First-principles data

HSE gives an Y substitutional on Si in beta-silicon nitride (#176) (charge +1, spin 1, about Cs symmetry, nucleus: Y with 7 N at 2.20 to 2.91 Å, part of the defect, 4.05 Å from the atom with the most spin) (remark: the isotropic part lacks core polarization) a ⁸⁹Y isotropic hyperfine coupling constant of 0.25 MHz and an axial component b of the ⁸⁹Y hyperfine tensor (where A∥ = a + 2b) of -0.08 MHz.
PBEsol on HSE06 geometries gives a N substitutional on O in cubic yttrium(III) oxide (charge +3, spin 1, about C1 symmetry, nucleus: Y with 6 O at 2.13 to 2.63 Å, 3.39 Å from the atom with the most spin) (remark: this charge is never the stable one; the isotropic part lacks core polarization) a ⁸⁹Y isotropic hyperfine coupling constant of -2.63 MHz and an axial component b of the ⁸⁹Y hyperfine tensor (where A∥ = a + 2b) of -0.64 MHz.